Compound  Space group  Functional  Result
La3SeO3  No. 148  SevenNet-l3i5 (machine-learned potential)  lowest optical phonon at the zone centre (negative if imaginary) 84.78 cm⁻¹
Ga2B2As3Sb  No. 156  PET-OMat-S (machine-learned potential)  lowest optical phonon at the zone centre (negative if imaginary) 33.53 cm⁻¹
Mn3FeNi12  No. 229  MACE-MPA-0 (machine-learned potential)  lowest optical phonon at the zone centre (negative if imaginary) 136.1 cm⁻¹
LaTa3O9  No. 62  DFT-r2SCAN  lowest optical phonon at the zone centre (negative if imaginary) 14.78 cm⁻¹; mean electronic relative permittivity 5.156; long-wavelength refractive index (mean over directions) 2.271
MnPd3PtNi3  P-4m2  PET-OMat-S (machine-learned potential)  lowest optical phonon at the zone centre (negative if imaginary) 98.49 cm⁻¹
HgMgSeTe  No. 160  DFT (LDA)  lowest optical phonon at the zone centre (negative if imaginary) 24.74 cm⁻¹
Na2ScCoO4  No. 10  MACE-MPA-0 (machine-learned potential)  lowest optical phonon at the zone centre (negative if imaginary) 74.21 cm⁻¹
Sr2SeI2  No. 164  rev-vdW-DF2  lowest optical phonon at the zone centre (negative if imaginary) 45.60 cm⁻¹; onset of strong absorption (10 per μm) 3.468 eV; reflectance at 589 nm 15.50 %; refractive index at 589 nm 2.299; extinction coefficient at 589 nm 0.000; refractive index at 193 nm 2.086
Mg4HfTiO8  No. 2  MACE-MPA-0 (machine-learned potential)  lowest optical phonon at the zone centre (negative if imaginary) -111.7 cm⁻¹
LaAuZnAs2  No. 156  PET-OMat-S (machine-learned potential)  lowest optical phonon at the zone centre (negative if imaginary) 48.30 cm⁻¹
TaIr2Co  Ama2  DFT-PBEsol  lowest optical phonon at the zone centre (negative if imaginary) 94.96 cm⁻¹
Ti3Ru  Immm  PET-OMat-S (machine-learned potential)  lowest optical phonon at the zone centre (negative if imaginary) 156.4 cm⁻¹